DFT results

Calculations on Pt diffusion along the coincidence-site-lattice interface between Rh(111) and O-terminated α-quartz SiO2(0001) (surface cell ratio 13:4, misorientation 13.9°, ε1 = -1.5% and ε2 = -1.5% in SiO2) with r2SCAN meta-GGA (remark: this method missed its lab check; an idealized interface) yield a migration energy of the substitutional platinum–rhodium vacancy complex along [-101] of 2.20 eV, a migration energy of the substitutional platinum–rhodium vacancy complex along [1-21] of 2.20 eV, an energy barrier for Pt interstitial or interstitialcy migration along [-101] of 2.66 eV and an energy barrier for Pt interstitial or interstitialcy migration along [1-21] of 2.66 eV.